DFT results

Formula  Symmetry  System  Method  Remark  Total magnetization of the cell [Bohr magnetons]  Maximum spin magnetic moment on a single atom [Bohr magnetons]
In₂Ga₂Se₃Te  No. 156  Bi at the Te position, substituted fraction x = 1/4  LDA  doubtful  0.333  0.059
Ti₂Pt₂GeSi  No. 115  neutral Pt-on-Ge antisite, -0.75% biaxial strain in the (001) plane, 48-atom supercell  PBE  -  1.999  0.265
wurtzite LiF  -  O at the F position, substituted fraction x = 1/18  PBEsol  -  1  0.735
ilmenite-type LiNbO₃  -  neutral vacant Nb site, supercell size: 40 atoms  r²SCAN  -  5  0.874
Cr₂O₃  No. 167  neutral interstitial Cr, supercell size: 40 atoms  PBEsol  -  0.000  2.109
WSSe  No. 187  neutral vacant W site (next to 6 Se), supercell size: 24 atoms  LDA  -  0.000  0.000
InAlPAs  Pm  Sn substituting for As (site 2 of 3), 1 in 6  r²SCAN  doubtful: the moment doesn't fit the electron count, so bands are partly filled on this k-mesh  0.778  0.172
Sc2GaAl3N6  Cm  neutral Sc vacancy (site 1 of 2), 36-atom cell  PBE  doubtful: the moment doesn't fit the electron count, so bands are partly filled on this k-mesh  1.629  0.721